Q: What does DD-RSH-CAM with spin-orbit coupling give for ordered Mg0.125Zn0.875Te [F-43m, No. 216]?
A: The theoretical band gap Eg is 2.50 eV.

Task: estimate the DFT-HSE06 result for Cd2SiS4 [I-4].
Answer: theoretical band gap Eg 3.07 eV